[r2SCAN+rVV10] GaAs(110)/BeTe(110) stack (remark: this method missed its lab check): conduction band step from BeTe to GaAs = -0.92 eV
[r2SCAN+rVV10] MoC(101̄0) covered by Sn(100): interfacial work of separation = 2.06 J m-2, minimum distance across the interface d_min = 2.23 Å, work function difference (Sn minus MoC) = -1.27 eV
[r2SCAN with hybrid band edges] GaN covered by Sc₀.₇Ta₀.₃O₁.₈ (remark: a learned potential made the glass; this method failed a lab check: barrier for electrons): electron injection barrier = 1.499 eV
[r2SCAN+rVV10] Sn(100) covered by InBi(102): interfacial work of separation = 0.58 J m-2, minimum distance across the interface d_min = 2.92 Å, work function difference (InBi minus Sn) = -0.01 eV
[r2SCAN with hybrid band edges] amorphous P0.6Al0.4O2.1 on GaN (remark: a learned potential made the glass): hole injection barrier = 2.367 eV
[r2SCAN with HSE06 band edges] TaNi₂ contact on Ge(001) (remark: this method failed its lab check): φBn = 0.56 eV, φBp = 0.09 eV
[r2SCAN with HSE06 band edges] Zr2Pd on InP(001) (remark: this method failed its lab check): φBn = 0.06 eV, φBp = 1.27 eV
[r2SCAN+rVV10 with HSE06 band edges] P42/mnm SnO2(100) on P42/mnm Bi2MgO6(100): valence band step from Bi₂MgO₆ to SnO₂ = 0.05 eV, conduction band step from Bi₂MgO₆ to SnO₂ = 1.83 eV
[r2SCAN+rVV10] WSe₂(0001) covered by PtSb(101̄0): minimum distance across the interface d_min = 3.43 Å, interface dipole = 0.13 eV
[r2SCAN+rVV10 with HSE06 band edges] matlockite-type BiOCl(001) covered by TiAl(101): φBn = -0.21 eV
[r2SCAN+rVV10 with HSE06 band edges] P63/mmc VP(10-10) on P-421m AgYTe2(001) (remark: this method failed a lab check: a barrier's change between two metals on one substrate): φBn = 0.83 eV, φBp = 0.61 eV
[r2SCAN+rVV10 with HSE06 band edges] Y₂C(101̄4)/GeAsSe(001) interface (remark: this method failed a lab check: a barrier's change between two metals on one substrate): φBn = 1.57 eV, φBp = 0.71 eV
[HSE06 with r2SCAN's spin-orbit shift] GaSe/MoSSe van der Waals heterostructure: computed Eg(MoSSe) = 1.938 eV, computed Eg(GaSe) = 2.983 eV
[r2SCAN+rVV10 with HSE06 band edges] 1L PdS₂ contacted by Ag(111) (remark: this method failed a lab check: a barrier's change between two contacts, against spectra): φBn = 0.435 eV, φBp = 1.802 eV
[HSE06+SOC] Si/Si₁₋ₓGeₓ (x = 0.84375) heterostructure grown on Si₀.₇₅Ge₀.₂₅(110): conduction band step from Si to Si₀.₁₅₆₂₅Ge₀.₈₄₃₇₅ = 0.315 eV, valence band step from Si₀.₁₅₆₂₅Ge₀.₈₄₃₇₅ to Si = -0.786 eV, computed Eg(Si) = 1.052 eV, computed Eg(Si₀.₁₅₆₂₅Ge₀.₈₄₃₇₅) = 0.581 eV
[r2SCAN+rVV10] LaCuO₃(101̄4) covered by Fe(110): interfacial work of separation = 4.22 J m-2, minimum distance across the interface d_min = 1.88 Å, work function difference (Fe minus LaCuO₃) = -0.78 eV
[r2SCAN with HSE06 band edges] MnPd3 on 4H-SiC(000-1) (remark: this method failed its lab check): φBn = 1.01 eV, φBp = 2.12 eV
[r2SCAN with hybrid band edges] amorphous Zr0.8Ca0.2O1.8 on 4H-SiC (remark: a learned potential made the glass): hole injection barrier = 2.155 eV
[r2SCAN+rVV10] Gd₂O₃(110) covered by YAg(110): minimum distance across the interface d_min = 2.15 Å, interface dipole = 2.20 eV
[r2SCAN] Al₂O₃ with a Cr₃Zr metal gate (remark: a learned potential made the glass): work function Φ of the detached electrode = 3.446 eV, unrelaxed work of separation = 3.035 J m-2
[r2SCAN with HSE06 band edges] V₃Ir contact on GaAs(110) (remark: this method failed its lab check): φBn = 0.63 eV, φBp = 0.59 eV
[r2SCAN+rVV10 with HSE06 band edges] 1L antimonene contacted by Pt(110) (remark: the sheet didn't stay whole; this method failed a lab check: a barrier's change between two contacts, against spectra): φBn = 0.823 eV, φBp = 0.646 eV
[HSE06] cubic ZnS(110)/GaP(110) stack: valence band step from GaP to ZnS = -1.09 eV [measured: the interface of ZnS with GaP: valence band offset 0.83 eV (GaP's edge is the higher)]
[r2SCAN] LaRh3 on GaN(10-10): γ_int = 0.73 J m-2